Calculated properties

ScMg$_{2}$Ag$_{3}$ in #123; r2SCAN meta-GGA; V$_{zz}$(Sc) -0.36 ×10²¹ V/m²; asymmetry parameter of the electric field gradient at Sc 0.00; magnitude of the Sc quadrupole coupling constant 1.92 MHz; highest ν$_{NQR}$(Sc) 0.412 MHz; V$_{zz}$(Mg) -0.06 ×10²¹ V/m²; asymmetry parameter of the electric field gradient at Mg 0.00
Li2GdIO6 in R-3; r2SCAN meta-GGA; V$_{zz}$(Li) 0.17 ×10²¹ V/m²; asymmetry parameter of the electric field gradient at Li 0.00; magnitude of the Li quadrupole coupling constant 0.165 MHz; highest ν$_{NQR}$(Li) 0.082 MHz; V$_{zz}$(Gd) -18.8 ×10²¹ V/m²; asymmetry parameter of the electric field gradient at Gd 0.00
C$_{10}$H$_{12}$N$_{2}$ in #14; r2SCAN+rVV10; V$_{zz}$(N) -4.84 ×10²¹ V/m²; asymmetry parameter of the electric field gradient at N 0.21; magnitude of the N quadrupole coupling constant 2.39 MHz; highest ν$_{NQR}$(N) 1.92 MHz
KCuFeS$_{2}$ in #119; r2SCAN meta-GGA; V$_{zz}$(K) -0.48 ×10²¹ V/m²; asymmetry parameter of the electric field gradient at K 0.26; magnitude of the K quadrupole coupling constant 0.693 MHz; highest ν$_{NQR}$(K) 0.350 MHz; V$_{zz}$(Cu) 1.72 ×10²¹ V/m²; asymmetry parameter of the electric field gradient at Cu 0.04
Y5SbAs4 in I4/m; r2SCAN+rVV10; V$_{zz}$(Sb) -2.85 ×10²¹ V/m²; asymmetry parameter of the electric field gradient at Sb 0.00; magnitude of the Sb quadrupole coupling constant 37.4 MHz; highest ν$_{NQR}$(Sb) 11.2 MHz; V$_{zz}$(As) -1.43 ×10²¹ V/m²; asymmetry parameter of the electric field gradient at As 0.22
Ta$_{2}$Pd$_{8}$Ga in #71; r2SCAN meta-GGA; V$_{zz}$(Ta) -13.9 ×10²¹ V/m²; asymmetry parameter of the electric field gradient at Ta 0.59; magnitude of the Ta quadrupole coupling constant 1064 MHz; highest ν$_{NQR}$(Ta) 220 MHz; V$_{zz}$(Ga) 5.13 ×10²¹ V/m²; asymmetry parameter of the electric field gradient at Ga 0.94
LaIn$_{2}$Ga$_{2}$ in #139; r2SCAN meta-GGA; V$_{zz}$(La) 5.09 ×10²¹ V/m²; asymmetry parameter of the electric field gradient at La 0.00; magnitude of the La quadrupole coupling constant 25.4 MHz; highest ν$_{NQR}$(La) 5.43 MHz; V$_{zz}$(In) -6.31 ×10²¹ V/m²; asymmetry parameter of the electric field gradient at In 0.00
Sr2Ni4Ga3 in Cmce; r2SCAN meta-GGA; V$_{zz}$(Sr) 2.45 ×10²¹ V/m²; asymmetry parameter of the electric field gradient at Sr 0.14; magnitude of the Sr quadrupole coupling constant 18.1 MHz; highest ν$_{NQR}$(Sr) 3.01 MHz
Fe12NiGe3 in Pm-3m; r2SCAN meta-GGA; V$_{zz}$(Ni) 0.00 ×10²¹ V/m²; V$_{zz}$(Ge) -1.22 ×10²¹ V/m²; asymmetry parameter of the electric field gradient at Ge 0.00; magnitude of the Ge quadrupole coupling constant 5.78 MHz; highest ν$_{NQR}$(Ge) 0.963 MHz
Ba2Sb2S5 in Ima2; r2SCAN+rVV10; V$_{zz}$(Ba) -8.03 ×10²¹ V/m²; asymmetry parameter of the electric field gradient at Ba 0.55; magnitude of the Ba quadrupole coupling constant 45.8 MHz; highest ν$_{NQR}$(Ba) 24.0 MHz
yttrium borate in #167; r2SCAN meta-GGA; V$_{zz}$(O) -5.60 ×10²¹ V/m²; asymmetry parameter of the electric field gradient at O 0.91; magnitude of the O quadrupole coupling constant 3.47 MHz; highest ν$_{NQR}$(O) 0.931 MHz
V$_{5}$MnRu$_{4}$ in #123; r2SCAN meta-GGA; V$_{zz}$(Mn) 0.03 ×10²¹ V/m²
LaMg$_{11}$Al in #12; r2SCAN meta-GGA; V$_{zz}$(La) 2.94 ×10²¹ V/m²; asymmetry parameter of the electric field gradient at La 0.22; magnitude of the La quadrupole coupling constant 14.6 MHz; highest ν$_{NQR}$(La) 3.12 MHz; V$_{zz}$(Al) -0.74 ×10²¹ V/m²; asymmetry parameter of the electric field gradient at Al 0.54
CaPaV$_{2}$O$_{8}$ in #119; r2SCAN meta-GGA; V$_{zz}$(Ca) 2.30 ×10²¹ V/m²; asymmetry parameter of the electric field gradient at Ca 0.00; magnitude of the Ca quadrupole coupling constant 2.27 MHz; highest ν$_{NQR}$(Ca) 0.487 MHz
FePuF6 in P-1; r2SCAN+U; V$_{zz}$(Fe) 5.42 ×10²¹ V/m²; asymmetry parameter of the electric field gradient at Fe 0.55
BaOs(PO$_{4}$)$_{2}$ in #12; r2SCAN meta-GGA; V$_{zz}$(Ba) -14.1 ×10²¹ V/m²; asymmetry parameter of the electric field gradient at Ba 0.10; magnitude of the Ba quadrupole coupling constant 80.7 MHz; highest ν$_{NQR}$(Ba) 40.4 MHz; V$_{zz}$(P) -2.86 ×10²¹ V/m²; asymmetry parameter of the electric field gradient at P 0.12